[HSE06 on r2SCAN geometries] amorphous indium zinc oxide with an atomic In:Zn ratio of 5:1, In atom (bonded to 6 O at 2.07 to 2.40 Å), defect-free, quenched sample 5 (remark: such values missed their lab check, which had only other elements; a learned potential made the glass): ¹¹⁵In NMR quadrupolar coupling parameter C_Q = -332 MHz
[r2SCAN] In-Ga-Zn oxide (amorphous, 4:2:3 metal atomic ratio), O atom (bonded to 1 In and 2 Zn; 3.08 Å from the defect) at an O vacancy holding one H (charge -1; as H on metal; the missing O was bonded to 1 In, 1 Ga and 2 Zn; nearest metals Zn at 1.6 Å, Ga at 1.7 Å, Zn at 2.0 Å, In at 2.6 Å and Zn at 3.2 Å) (remark: not checked against measurements; a learned potential made the glass; it may ionize in a larger cell; metals trap two of the electrons, and in HSE06 such forms are almost never as stable as charge +1; without the cell's charged background, about 0.2 eV higher per unit of positive charge; with the core hole its sign may differ): O 1s binding energy shift in the initial-state approximation, relative to the O mean in the pristine film = -0.01 eV, initial-state contribution to the O 1s binding energy shift, referenced to the same atom with no defect present = -0.09 eV
[r2SCAN+rVV10] free-standing (0001) film of 4 cation layers cut from hexagonal (P-3m1) La2O3, indexed on a 3.9 × 3.9 × 6.1 Å cell, 2×2 cell, with 1 × (O replaced by 2 F) on each face per 53 Å² cell (remark: not checked against measurements; it may have no barrier to the lower form; only metastable): average cation Bader charge in cation layer 1 (counted from the surface with the higher vacuum level) = 2.12 e, average cation Bader charge in cation layer 2 (counted from the surface with the higher vacuum level) = 2.07 e, average cation Bader charge in cation layer 3 (counted from the surface with the higher vacuum level) = 2.08 e, average cation Bader charge in cation layer 4 (counted from the surface with the higher vacuum level) = 2.12 e
[HISS] alpha-alumina, As-on-O substitution (As_O), net spin 1 μB at charge 0 and 0 μB at charge -1 (remark: this method missed its lab check): acceptor ionization energy (-/0) = 5.28 eV, (-/0) thermodynamic transition level below the conduction band edge = 4.16 eV
[HSE06] aluminum nitride, Ti at an interstitial site (Ti_i), charge +2, 2 unpaired electrons: dNN(Ti–N) = 2.00 angstrom, Ti–N stretching force constant for the nearest N atom = 11.4 eV/Å², Ti–N distance (2nd to 3rd nearest N atoms) = 2.16 angstrom, Ti–N stretching force constant for the 2nd to 3rd nearest N atoms = 6.3 eV/Å², distance from Ti to each of its 4th through 5th closest N neighbors = 2.25 angstrom, k_stretch(Ti–N) for the 4th–5th nearest N = 3.3 eV/Å²
[LAK on r2SCAN geometries] GaN (P63mc) with Sb on 1.39% of the N sites (6.1×10²⁰ cm⁻³), periodic array of neutral dopants, at the undoped r2SCAN lattice, no spin-orbit coupling (remark: not checked against measurements): doped-to-undoped conduction band velocity ratio at the filling level for one electron per dopant, corrected for supercell band folding = 0.99, Bloch spectral weight of the unfolded CB where EF would lie if each dopant donated one electron = 95 %, relative Sb weight in conduction-band states at the one-electron-per-dopant filling level = 0.7 %, projection of the pristine host conduction band onto the atom the dopant replaces, at the Fermi energy assuming one electron per dopant = 0.9 %
[r2SCAN] In-Ga-Zn oxide (amorphous, 2:3:1 metal atomic ratio), In atom (bonded to 6 O at 2.09 to 2.61 Å), defect-free, quenched sample 7 (remark: such values missed their lab check, which had only other elements; a learned potential made the glass): ¹¹⁵In NMR quadrupolar coupling parameter C_Q = 173 MHz, quadrupolar asymmetry parameter ηQ = 0.40
[r2SCAN+rVV10] antiparallel bilayer of GaSe-type AlS on GaS in AbbA BaaB stacking, sites lettered from the bottom, anions in capitals, strained to a common lattice (remark: not checked against measurements): perpendicular distance between facing atomic planes of neighbouring layers = 3.243 angstrom, dipole potential step (upper vacuum relative to lower vacuum) = 17.4 mV, interlayer C-mode frequency (rigid-layer approximation) = 17.7 cm⁻¹, LB mode frequency (rigid-layer approximation) = 35.3 cm⁻¹, bottom-to-top interlayer electron transfer Δn = -0.47 ×10¹² cm⁻²
[r2SCAN] dangling bond on an As atom bonded to two Ga atoms and one In atom close to the In0.5Ga0.5As(110)/Al2O3 interface, 1.0 Å into the In0.5Ga0.5As from interface 1, the upper (110) face of In0.5Ga0.5As against Al2O3, total charge 0, reaction: among the atoms of As• + HF, a step that breaks As-H and forms As-H (remark: one path at one site in one model; a more direct path may be much lower; only H's modes are counted, with one too many at the saddle; not checked against measurements): change in forward barrier height due to zero-point energy, for hydrogen = -0.034 eV, zero-point vibrational energy (ZPVE) correction to the forward barrier height, deuterium case = -0.024 eV, zero-point contribution to the barrier of the back reaction with hydrogen = -0.033 eV, zero-point vibrational energy correction to the reverse activation barrier, deuterium isotope = -0.024 eV, zero-point energy contribution to ΔE of reaction, with hydrogen = -0.001 eV, difference in zero-point energy between products and reactants, with deuterium = -0.001 eV
[RPBE//r2SCAN+rVV10] bare monoclinic ZrO2(-111), reaction Zr(tfac)3* + Htfac(g) → Zr(tfac)4* + H* (on O) (tfac = trifluoroacetylacetonate) at a top Zr atom (originally bonded to 6 O), 1.33 nm² cell (remark: not checked against measurements; a state may be metastable; crowded by its periodic images): reaction energy of ligand uptake = -0.07 eV
[PBEsol on HSE06 geometries] gallium nitride, Pd-on-Ga substitution (Pd_Ga), charge +1, spin 1, about C3v symmetry, nucleus: Ga with 4 N at 1.94 to 1.99 Å, 5.14 Å from the atom with the most spin (remark: the isotropic part lacks core polarization): isotropic hyperfine parameter a(⁶⁹Ga) = -2.79 MHz, dipolar hyperfine coupling T(⁶⁹Ga) (A∥ = A_iso + 2T) = 0.03 MHz
[rev-vdW-DF2] reaction Ir(EtCp)(CO)2* → Ir(EtCp)(CO)* + CO* on Ir(111) precovered with 5.6 NH per nm², 1.61 nm² cell (remark: this method missed its lab check on clean surfaces' barriers; the layer has a lower arrangement that the search missed; the barrier may be too high, as the path starts above the reactants' lowest state; the layer rearranges into a higher form than its reference, and a lower one may exist; the search may have missed a lower arrangement of the layer; it binds differently on the clean surface): transition-state destabilization relative to the clean surface, both energies referenced to the gas (positive = less stable) = 1.84 eV
[PBEsol] α-cristobalite SiO2(101) surface with 4.9 single silanol groups per nm², band of the Si-O stretch of OH bonded to Si (the higher in wavenumber of 2 such; one mode per cell) at the reacting site after the step Zn-O-H* + Hf(NMe2)4 → Zn-O-Hf(NMe2)3* + HNMe2 (earlier: ZnMe2 binds at O-H and loses Me as CH4, then H2O replaces the grafted group's Me with OH, releasing CH4), 1.6 nm² cell (remark: not checked against measurements; the product may have lower forms; rough, from few k-points): IIR per cell (in-plane, x + y) = 140 km/mol
[HSE06] diamond cubic Si (Fd-3m), Au on Si's site next to interstitial H, in its lowest form at each charge: change in defect formation energy at -1.5% volumetric strain under hydrostatic deformation, charge state -1, Fermi level at the VBM = 45 meV, change in defect formation energy at +1.5% volumetric strain under hydrostatic deformation, charge state -1, Fermi level at the VBM = -46 meV, change in defect formation energy at -2% biaxial strain in the (001) plane, most favorable orientation, charge state -1, Fermi level at the VBM = -110 meV, change in defect formation energy at +2% biaxial strain in the (001) plane, most favorable orientation, charge state -1, Fermi level at the VBM = -322 meV, strain-induced shift in formation energy for the lowest-energy defect orientation, uniaxial stress along [110], -1% strain, q = -1, EF = E_VBM = -98 meV, strain-induced shift in formation energy for the lowest-energy defect orientation, uniaxial stress along [110], +1% strain, q = -1, EF = E_VBM = -119 meV
[HSE06 on r2SCAN geometries] cubic boron arsenide (F-43m), B-site P in the core of the 30° B-core Shockley partial, Burgers vector 1/6⟨112⟩, line along ⟨110⟩, glide plane (111), core structure: glide set, with its core atoms paired along the line, one defect per 13.5 Å of line (remark: not checked against measurements; includes the potential of a charged line, which depends on the cell): charge transition level ε(+2/+1) at the dislocation core, relative to the bulk VBM = 0.88 eV
[binary-encounter-Bethe (BEB) theory on G0W0 levels//ωB97X-D3(BJ)] gaseous ZrCl(OMe)3, name: chlorotrimethoxozirconium (remark: not checked against measurements): total ionization cross section at an incident electron energy of 12 eV = 0.673 Å², total ionization cross section at an incident electron energy of 15 eV = 3.03 Å², total ionization cross section at an incident electron energy of 20 eV = 7.85 Å², total ionization cross section at an incident electron energy of 30 eV = 14.8 Å², total ionization cross section at an incident electron energy of 50 eV = 20.9 Å², total ionization cross section at an incident electron energy of 70 eV = 22.4 Å²